DFT results

sodium lithium chloride (NaLi3Cl4) [#44] by PBEsol -> bulk modulus K 25 GPa
vanadium niobium boride (V4NbB4) [#87] by PET-OMat-S (machine-learned potential) -> atomic volume 11.2 Å3/atom